* NbRh₂Al(110) surface (P4/mmm), film 8.1 angstroms in thickness: HSE06 DOS near EF (about ±0.2 eV) 0.641 states/eV per atom
* ThOsSi₃(100) surface (I4mm), film 12.6 angstroms in thickness: r²SCAN DOS near EF (about ±0.2 eV) 0.406 states/eV per atom
* Zr₂TaGe₂(100) surface (P4/mbm), film 10.4 angstroms in thickness: r²SCAN DOS near EF (about ±0.2 eV) 0.750 states/eV per atom
* Mn₂AsSb(11-20) surface (P-6m2), film 7.5 angstroms in thickness: LDA DOS near EF (about ±0.2 eV) 0.706 states/eV per atom, degree of spin polarisation around EF -14.23 %, maximum spin magnetic moment on a single atom 3.307 μ_B
* MnCoPtGa (F-43m), (110) surface, 6.3 Å film: LDA DOS near EF (about ±0.2 eV) 0.895 states/eV per atom, degree of spin polarisation around EF -8.99 %, maximum spin magnetic moment on a single atom 3.799 μ_B
* Cu₃BiS₄(110) surface (Pmn2₁), film 9.9 angstroms in thickness: HSE06 DOS near EF (about ±0.2 eV) 0.471 states/eV per atom
* FeIrGa(10-10) surface (P-62m), film 4.1 angstroms in thickness: HSE06 DOS near EF (about ±0.2 eV) 0.365 states/eV per atom, degree of spin polarisation around EF -5.57 %, maximum spin magnetic moment on a single atom 3.454 μ_B
* La₂NiCuO₆(11-20) surface (R-3), film 10.9 angstroms in thickness: HSE06 DOS near EF (about ±0.2 eV) 0.181 states/eV per atom
* Y₂PTe (P6₃/mmc): HSE06 DOS near EF (about ±0.2 eV) 0.383 states/eV per atom
* La8Zn (I4/mmm), (110) surface, 15.1 Å film: GGA-PBEsol (remark: doubtful) DOS near EF (about ±0.2 eV) 1.490 states/eV per atom
* Ti₂Al(10-10) surface (P6₃/mmc), film 3.9 angstroms in thickness: r²SCAN DOS near EF (about ±0.2 eV) 2.091 states/eV per atom
* FePd₅, thin (010)-oriented layer, ~11 Å thick: BEEF-vdW DOS near EF (about ±0.2 eV) 0.976 states/eV per atom, degree of spin polarisation around EF -34.52 %, maximum spin magnetic moment on a single atom 3.289 μ_B
* Zr₂PdH₂ (I4/mmm): r²SCAN DOS near EF (about ±0.2 eV) 0.653 states/eV per atom
* MgLaIrGe₂(100) surface (I-4m2), film 8.3 angstroms in thickness: HSE06 DOS near EF (about ±0.2 eV) 0.489 states/eV per atom
* HfPdAu₂(001) surface (Pmmn), film 20.0 angstroms in thickness: GGA-PBEsol DOS near EF (about ±0.2 eV) 0.506 states/eV per atom
* Pd₇In, thin (100)-oriented layer, approx. thickness 8 Å, Cd instead of the outermost In: HISS DOS near EF (about ±0.2 eV) 0.588 states/eV per atom
* Sc2Zr2N3, (001) film, about 11 Å thick (on the ordered crystal's own axes): mBEEF DOS near EF (about ±0.2 eV) 0.515 states/eV per atom
* SrMgZn₂Ge₂ (P-3m1): r2SCAN+SOC DOS near EF (about ±0.2 eV) 0.118 states/eV per atom
* Nb5Co (Cmmm), (010) surface, 13.3 Å film: GGA-PBEsol DOS near EF (about ±0.2 eV) 1.098 states/eV per atom
* IrCo₂(11-20) surface (P-6m2), film 6.5 angstroms in thickness: HISS (remark: not the ground state) DOS near EF (about ±0.2 eV) 0.193 states/eV per atom
* TaNb₈(100) surface (I4/mmm), film 4.9 angstroms in thickness: LDA (remark: doubtful) DOS near EF (about ±0.2 eV) 0.808 states/eV per atom
* Mg4ScZn5 (P4/mmm), (110) surface, 9.2 Å film: HISS DOS near EF (about ±0.2 eV) 0.323 states/eV per atom
* Ca₂GaGeAs (P2₁/m): TM DOS near EF (about ±0.2 eV) 0.128 states/eV per atom
* LaPdCuGa(11-20) surface (R3m), film 8.7 angstroms in thickness: GGA-PBEsol DOS near EF (about ±0.2 eV) 0.728 states/eV per atom